First-principles data

[rev-vdW-DF2] vacancy of Se in free-standing monolayer MoSSe (Janus 2H) (remark: such values missed their lab check): (0/-) acceptor level above the valence band = 1.45 eV, (0/-) acceptor level below the conduction band = 0.17 eV, vacuum-referenced (0/-1) charge transition level = -4.42 eV
[DFT (r2SCAN)] diamond cubic Si in Fd-3m, substitutional Pd, minimum-energy configuration at every charge state (remark: one charge would lose its carrier to a band): (2+/+) double donor level above the valence band = -0.05 eV, shift per unit pressure of the (+2/+1) defect level measured from the valence band edge, E_T − E_V = -4 meV/GPa, pressure derivative of the (+2/+1) level depth below the conduction-band minimum = -13 meV/GPa; vs lab value: Si (Fd-3m): defect level above the valence band 0.08 eV (for Pd, double donor, substitutional)
[dielectric-dependent range-separated hybrid r2SCAN] W-site Ir in free-standing 2H-WS2 single layer (remark: a charge is only barely stable; such values missed their lab check): (2+/+) double donor level above the valence band = 0.07 eV, (2+/+) double donor level below the conduction band = 2.86 eV, vacuum-referenced (+2/+1) charge transition level = -6.36 eV
[hybrid DFT (HSE06)] zinc-blende SiGe in F-43m, B interstitial, chemically ordered alloy, total spin moment of 0 μ_B in the +1 charge state and 1 μ_B in the 0 charge state, with the +1 state in a metastable geometry (remark: one charge is never the lowest (negative U)): (+/0) donor level above the valence band = 0.61 eV, (+/0) donor level below the conduction band = 0.48 eV
[DFT (r2SCAN)] 4H-SiC, Rh interstitial, M_tot = 2 μ_B at q = +1, M_tot = 1 μ_B at q = 0, metastable state at q = +1 (remark: this method missed its lab check): (+/0) donor level above the valence band = 0.46 eV, (+/0) donor level below the conduction band = 2.15 eV
[HISS] hexagonal GaN, O interstitial, overall spin moment 1 μB when the defect charge is +1, 0 μB when it is 0 (remark: the same atoms are lower as another defect; this method missed its lab check): (+/0) donor level above the valence band = 1.58 eV, (+/0) donor level below the conduction band = 2.48 eV
[DD-RSH-CAM] cubic Y2O3, vanadium incorporated on the Y sublattice, Wyckoff position 24d, coordinated by 6 O at an average distance of 2.28 Å (remark: less sure for a partly filled d or f shell; the host's gap may be too wide; this method missed its lab check): (2+/+) double donor level above the valence band = 2.38 eV, (2+/+) double donor level below the conduction band = 4.70 eV, (+/0) donor level above the valence band = 2.97 eV, (+/0) donor level below the conduction band = 4.11 eV, (0/-) acceptor level above the valence band = 5.16 eV, (0/-) acceptor level below the conduction band = 1.92 eV
[r2SCAN with HSE06 band edges] trigonal LiNbO3, As incorporated on the Nb sublattice (remark: the carriers may be the host's own; a charge may not be stable; the host's gap is unsure; the carriers probably lie mostly on the host's atoms): (4+/0) transition level above the valence band = 1.15 eV, (4+/0) transition level below the conduction band = 3.89 eV
[hybrid DFT (HSE06)] trigonal Te in P3121, Ta interstitial (remark: an unsure finite-size correction; a lower state may be missing; spin-orbit coupling matters here, and is left out; less sure for a partly filled d or f shell; this method missed its lab check): (2+/0) transition level above the valence band = 0.45 eV, (2+/0) transition level below the conduction band = 0.27 eV, (0/-) acceptor level above the valence band = 0.51 eV, (0/-) acceptor level below the conduction band = 0.21 eV
[r2SCAN+rVV10] Mo-site Y in free-standing 2H-MoSe2 single layer (remark: such values missed their lab check): (-/2-) double acceptor level above the valence band = 1.56 eV, (-/2-) double acceptor level below the conduction band = 0.01 eV, vacuum-referenced (-1/-2) charge transition level = -4.02 eV
[DD-RSH-CAM] HfZrO4 in P21, P incorporated on the O sublattice, ordered alloy, Wyckoff position 2a, neighbors: 2 Zr + 1 Hf + 1 O, mean distance 2.21 Å (remark: this method missed its lab check): (3+/+) transition level above the valence band = 3.54 eV, (3+/+) transition level below the conduction band = 3.20 eV, (+/-) transition level above the valence band = 3.97 eV, (+/-) transition level below the conduction band = 2.77 eV
[DFT (r2SCAN)] amorphous Si4O5N2 with one added Na atom, lowest-energy site per supercell, averaged over supercells (remark: not checked against measurements; a learned potential made the glass; charge or spin leaves the guest in some cells): (+/0) donor level above the valence band = 2.73 eV
[hybrid DFT (HSE06)] tetragonal PbTiO3 in P4mm, N incorporated on the O sublattice, Wyckoff position 2c, coordinated by 2 Ti at an average distance of 1.97 Å (remark: the host's gap is unsure; not checked against measurements): (3+/2+) triple donor level above the valence band = 0.39 eV, (3+/2+) triple donor level below the conduction band = 2.75 eV, (2+/-) transition level above the valence band = 0.80 eV, (2+/-) transition level below the conduction band = 2.34 eV
[DD-RSH-CAM] diamond-cubic Ge in Fd-3m, Nb on Ge's site (remark: an unsure finite-size correction; spin-orbit coupling matters here, and is left out; less sure for a partly filled d or f shell; a charge may not be stable; this method missed its lab check): (+/0) donor level above the valence band = 0.08 eV, (+/0) donor level below the conduction band = 0.63 eV, (0/-) acceptor level above the valence band = 0.37 eV, (0/-) acceptor level below the conduction band = 0.34 eV, (-/2-) double acceptor level above the valence band = 0.58 eV, (-/2-) double acceptor level below the conduction band = 0.13 eV
[DFT (r2SCAN)] θ-Al2O3, O vacancy next to the O vacancy, minimum-energy configuration at every charge state (remark: its two charges lie on unlike sites or axes; not checked against measurements): (0/-) acceptor level above the valence band = 5.46 eV, shift per unit pressure of the (0/-1) defect level measured from the valence band edge, E_T − E_V = 16 meV/GPa, pressure derivative of the (0/-1) level depth below the conduction-band minimum = 28 meV/GPa
[hybrid DFT (HSE06)] zinc-blende GaAs, Re incorporated on the Ga sublattice (remark: spin-orbit coupling matters here, and is left out; less sure for a partly filled d or f shell): (+/0) donor level above the valence band = 0.25 eV, (+/0) donor level below the conduction band = 1.11 eV
[r2SCAN with HSE06 band edges + a polaron self-interaction correction] baddeleyite (ZrO2), Ba incorporated on the Zr sublattice (remark: the host's gap may be too narrow; the carriers probably lie mostly on the host's atoms): (-/2-) double acceptor level above the valence band = 1.60 eV, (-/2-) double acceptor level below the conduction band = 3.60 eV
[hybrid DFT (HSE06)] 2H-WSe2, Co interstitial (remark: a lower state may be missing; less sure for a partly filled d or f shell; this method missed its lab check): (+/0) donor level above the valence band = 1.20 eV, (+/0) donor level below the conduction band = 0.31 eV
[r2SCAN+rVV10 + SOC] Te-site Ti in free-standing 2H-MoTe2 single layer (remark: the same atoms are lower as another defect; such values missed their lab check): (0/-) acceptor level above the valence band = 1.08 eV, (0/-) acceptor level below the conduction band = -0.04 eV, vacuum-referenced (0/-1) charge transition level = -3.87 eV
[G0W0 from r2SCAN + r2SCAN+rVV10 relaxation energies] CdI2-type HfS2, Ta interstitial (remark: a lower state may be missing; spin-orbit coupling matters here, and is left out; less sure for a partly filled d or f shell; not converged with the cell's size; not checked against measurements): (3+/2+) triple donor level above the valence band = 1.24 eV
[DD-RSH-CAM] AlSb in F-43m, Mn incorporated on the Al sublattice (remark: spin-orbit coupling matters here, and is left out; may be too deep; less sure for a partly filled d or f shell; this method missed its lab check): (0/-) acceptor level above the valence band = 0.28 eV, (0/-) acceptor level below the conduction band = 1.51 eV
[hybrid DFT (HSE06)] alpha-quartz SiO2, Ag interstitial, M_tot = 1 μ_B at q = 0, M_tot = 0 μ_B at q = -1, metastable state at q = -1 (remark: one charge is never the lowest (negative U)): (0/-) acceptor level above the valence band = 5.89 eV, (0/-) acceptor level below the conduction band = 1.93 eV
[r2SCAN with HSE06 band edges] bixbyite In2O3, Mo incorporated on the In sublattice, Wyckoff position 24d, coordinated by 6 O at an average distance of 2.19 Å (remark: a lower state may be missing; less sure for a partly filled d or f shell; the host's gap may be too narrow): (3+/2+) triple donor level above the valence band = 1.79 eV, (3+/2+) triple donor level below the conduction band = 0.82 eV, (2+/+) double donor level above the valence band = 2.43 eV, (2+/+) double donor level below the conduction band = 0.18 eV
[dielectric-dependent range-separated hybrid r2SCAN] Ta on Zr's site beside an adatom of H in free-standing monolayer 1T-ZrS2 (remark: depends on the cell's size; the same atoms are lower as another defect; such values missed their lab check): (0/-) acceptor level above the valence band = 2.51 eV, (0/-) acceptor level below the conduction band = 0.35 eV, vacuum-referenced (0/-1) charge transition level = -5.00 eV
[r2SCAN+rVV10] Sn replacing one S atom in isolated 1L pentagonal PdS2 (remark: such values missed their lab check): (0/-) acceptor level above the valence band = 1.29 eV, (0/-) acceptor level below the conduction band = 0.15 eV, vacuum-referenced (0/-1) charge transition level = -4.46 eV
[hybrid DFT (HSE06)] single N-for-S substitution in a freestanding 2H-MoS2 monolayer strained in plane to ε_xx = ε_yy = +4% (remark: such values missed their lab check): (+/0) donor level above the valence band = -0.09 eV, (+/0) donor level below the conduction band = 1.38 eV, vacuum-referenced (+1/0) charge transition level = -6.25 eV, (0/-) acceptor level above the valence band = 0.87 eV, (0/-) acceptor level below the conduction band = 0.41 eV, vacuum-referenced (0/-1) charge transition level = -5.28 eV
[HISS] zinc-blende InP in F-43m, Ga on P's site, net spin 1 μB at charge -1 and 0 μB at charge -2 (remark: this method missed its lab check): (-/2-) double acceptor level above the valence band = 1.27 eV, (-/2-) double acceptor level below the conduction band = 0.46 eV
[hybrid DFT (HSE06)] rutile MgF2 in P42/mnm, As interstitial (remark: a lower state may be missing; an unsure finite-size correction; the carriers may be the host's own; a charge may not be stable; the host's gap may be too narrow; this method missed its lab check): (5+/3+) transition level above the valence band = 0.92 eV, (5+/3+) transition level below the conduction band = 8.54 eV
[DFT (r2SCAN)] amorphous Ta3N5 with one added Cu atom, lowest-energy site per supercell, averaged over supercells (remark: not checked against measurements; a learned potential made the glass): (2+/+) double donor level above the valence band = 0.47 eV
[DD-RSH-CAM] rhombohedral AlF3, C incorporated on the F sublattice (remark: the host's gap may be too wide): (0/-) acceptor level above the valence band = 10.20 eV, (0/-) acceptor level below the conduction band = 5.32 eV, (-/2-) double acceptor level above the valence band = 13.01 eV, (-/2-) double acceptor level below the conduction band = 2.51 eV, (2-/3-) triple acceptor level above the valence band = 13.66 eV, (2-/3-) triple acceptor level below the conduction band = 1.86 eV
[G0W0 from r2SCAN + r2SCAN+rVV10 relaxation energies] wurtzite CdSe, P incorporated on the Cd sublattice (remark: spin-orbit coupling matters here, and is left out; a charge may not be stable; an unsure finite-size correction; not converged with the cell's size; not checked against measurements): (3+/2+) triple donor level above the valence band = 0.49 eV
[G0W0 from r2SCAN + r2SCAN relaxation energies] α-quartz GeO2, As interstitial (remark: a lower state may be missing; a charge may not be stable; an unsure finite-size correction; the carriers may be the host's own; the host's gap may be too narrow; the carriers probably lie mostly on the host's atoms; not converged with the cell's size; not checked against measurements): (5+/3+) transition level above the valence band = 0.33 eV